[r²SCAN with HSE06 band edges] t-hafnium dioxide, Gd atom occupying a Hf lattice site (remark: the host's gap may be too narrow; the carriers probably lie mostly on the host's atoms; set by a bond between the host's own atoms, which hardly bind the guest; this method missed its lab check; 4f levels left out): (+1/−1) CTL above the VBM = 1.33 eV, (+1/−1) CTL below the CBM = 5.03 eV
[r²SCAN] alpha-aluminium oxide, W atom occupying an Al lattice site, net spin moment: 2 μB for charge -1, 1 μB for charge -2 (remark: one charge is never the lowest (negative U); one charge would lose its carrier to a band; a lower state was found; this method missed its lab check): (−1/−2) CTL above the VBM = 7.21 eV, (−1/−2) CTL below the CBM = -0.05 eV
[r²SCAN with HSE06 band edges] tetragonal zirconium oxide, Ca atom occupying a Zr lattice site (remark: the host's gap may be too narrow; the carriers probably lie mostly on the host's atoms): (0/−2) CTL above the VBM = 1.50 eV
[DD-r²SCAN] 4H-silicon carbide, Si–O complex (Si_C–O_i), lowest-energy configuration for each charge state (remark: its two charges lie on unlike sites or axes; not checked against measurements): (+2/0) CTL above the VBM = 1.47 eV, dε(+2/0)/dP, referenced to the VBM = 18 meV/GPa, pressure coefficient of EC − ε(+2/0) = -15 meV/GPa